Simulation summary

According to LDA, MgCdZn2SeS3 (space group Cm) (remark: doubtful: it includes the strain energy of another functional's geometry) has a heat of formation of -0.89 eV atom⁻¹. At the r2SCAN+SOC level, Sc5BiSe4 (space group Immm) shows a heat of formation of -1.59 eV atom⁻¹. At the r²SCAN level, Nb2Mo6C3N5 (space group P3m1) shows a heat of formation of -0.51 eV atom⁻¹. According to PBEsol, Mg2ZnCdSSe3 (space group Cm) has a heat of formation of -0.95 eV atom⁻¹. At the vdW-DF-cx level, Mg2ZnO3 (space group C2/c) (remark: doubtful: it includes the strain energy of another functional's geometry) shows a heat of formation of -2.49 eV atom⁻¹. At the PBEsol level, Ti4CuNiAl6 (space group P-3m1) shows a heat of formation of -0.44 eV atom⁻¹. According to HSE06, Pd2Te3 (space group P-3m1) (remark: doubtful: it includes the strain energy of another functional's geometry) has a heat of formation of -0.42 eV atom⁻¹. At the HSE06 level, LuYO4 (space group Cm) shows a heat of formation of -3.06 eV atom⁻¹. According to SevenNet-l3i5 (machine-learned potential), ZrGe3O8 (space group P2) has a heat of formation of -1.97 eV atom⁻¹. At the r²SCAN level, B-niobium pentoxide (space group C2/c) shows a heat of formation of -2.95 eV atom⁻¹. Experiment gives Nb2O5 (α, P2/m) a formation enthalpy of -1899.5 kJ/mol (298 K). At the r2SCAN+D3(BJ) level, InSeF (space group C2/m) shows a heat of formation of -1.60 eV atom⁻¹. According to HSE06, Ti3WAl2C2 (space group P3m1) (remark: doubtful: it includes the strain energy of another functional's geometry) has a heat of formation of -0.70 eV atom⁻¹. According to LDA, a sheet of YInSe3 (space group P3m1) (1 layer) (remark: doubtful: it includes the strain energy of another functional's geometry) has a heat of formation of -1.11 eV atom⁻¹. At the N12 level, ordered YGa2Sc0.5Al0.5N4 (space group Amm2) (remark: doubtful: it includes the strain energy of another functional's geometry) shows a heat of formation of -0.75 eV atom⁻¹. According to rev-vdW-DF2, As3Se4 (space group R-3m) (remark: doubtful: it includes the strain energy of another functional's geometry) has a heat of formation of -0.03 eV atom⁻¹. According to r2SCAN+D3(BJ), AuAsSe (space group Pca2_1) has a heat of formation of -0.09 eV atom⁻¹. At the HSE06+D3(BJ) level, a nanosheet of Ni2PTe2 (space group P6_3/mmc) (1 monolayer) (remark: doubtful: it includes the strain energy of another functional's geometry) shows a heat of formation of -0.21 eV atom⁻¹. At the r2SCAN+rVV10 level, a nanosheet of PdCuBr6 (space group C2/m) (1 monolayer) (remark: doubtful: it includes the strain energy of another functional's geometry) shows a heat of formation of -0.45 eV atom⁻¹. According to HSE06, GaAl3BAs5 (space group Imm2) has a heat of formation of -0.37 eV atom⁻¹. According to vdW-DF3-opt2, Nb3WPt2Al6 (space group R3m) has a heat of formation of -0.57 eV atom⁻¹. According to PET-OMAD-S (machine-learned potential), NbZnGa (space group P4/nmm) has a heat of formation of -0.22 eV atom⁻¹. According to LDA, Ta2VFe (space group P4/mmm) (remark: doubtful: it includes the strain energy of another functional's geometry) has a heat of formation of -0.16 eV atom⁻¹. At the PBEsol level, TiIr2Al8 (space group Immm) shows a heat of formation of -0.59 eV atom⁻¹. At the LDA level, Al6AsP5 (space group Cm) shows a heat of formation of -0.61 eV atom⁻¹.